When SmThN2 (R-3m) is calculated with PBEsol, Reuss's bound at 300 K, the Reuss bulk modulus at 300 K by PBEsol is 167 GPa.
When BaPbSn (P3m1) is calculated with PBEsol, Reuss's bound at 300 K, the Reuss bulk modulus at 300 K by PBEsol is 32 GPa.